Compound & Space group & Functional & Result \\
\hline
Ca4GeP & P4/mmm & r2SCAN meta-GGA & product of resistivity and electron mean free path along the least favourable axis 61.9 ×10⁻¹⁶ Ω m² \\
HfScZn2 & P4/mmm & r2SCAN meta-GGA & product of resistivity and electron mean free path along the least favourable axis 18.3 ×10⁻¹⁶ Ω m² \\
CuSiSr2 & Amm2 & r2SCAN meta-GGA & product of resistivity and electron mean free path along the least favourable axis 141 ×10⁻¹⁶ Ω m² \\
AgCa6Mg & I4/mmm & r2SCAN meta-GGA & product of resistivity and electron mean free path along the least favourable axis 45.0 ×10⁻¹⁶ Ω m² \\
Ba4Ga2O & P21/m & r2SCAN+rVV10 & product of resistivity and electron mean free path along the least favourable axis 65.6 ×10⁻¹⁶ Ω m²; degree of transport spin polarisation -7 % \\
ordered Ba0.75Sr0.25 & Cmcm & r2SCAN meta-GGA & product of resistivity and electron mean free path along the least favourable axis 93.4 ×10⁻¹⁶ Ω m²; degree of transport spin polarisation 1 % \\
Ge6La5 & Cmmm & r2SCAN meta-GGA & product of resistivity and electron mean free path along the least favourable axis 82.5 ×10⁻¹⁶ Ω m² \\
Ge2La3 & P4/mbm & r2SCAN meta-GGA & product of resistivity and electron mean free path along the least favourable axis 54.5 ×10⁻¹⁶ Ω m²; degree of transport spin polarisation 14 % \\
CuNb2S2Se4 & C2/m & r2SCAN+rVV10 & product of resistivity and electron mean free path along the least favourable axis 261 ×10⁻¹⁶ Ω m² \\
AgCa8Zn2 & C2/m & r2SCAN meta-GGA & product of resistivity and electron mean free path along the least favourable axis 44.0 ×10⁻¹⁶ Ω m² \\
SrZn & Cmcm & r2SCAN meta-GGA & product of resistivity and electron mean free path along the least favourable axis 59.8 ×10⁻¹⁶ Ω m² \\
ordered Sr3In0.5Al0.5 & I4/mmm & r2SCAN meta-GGA & product of resistivity and electron mean free path along the least favourable axis 279 ×10⁻¹⁶ Ω m² \\
ordered Ba0.5Sr1.5Zn & C2/m & r2SCAN meta-GGA & product of resistivity and electron mean free path along the least favourable axis 137 ×10⁻¹⁶ Ω m²; degree of transport spin polarisation -9 % \\
Ba3Mg2Ga4 & C2/m & r2SCAN meta-GGA & product of resistivity and electron mean free path along the least favourable axis 71.5 ×10⁻¹⁶ Ω m² \\
Ba8Rh2F & C2/m & r2SCAN+rVV10 & product of resistivity and electron mean free path along the least favourable axis 123 ×10⁻¹⁶ Ω m² \\
PuSb & P4/mmm & r2SCAN+rVV10 & product of resistivity and electron mean free path along the least favourable axis 31.4 ×10⁻¹⁶ Ω m²; degree of transport spin polarisation -33 % \\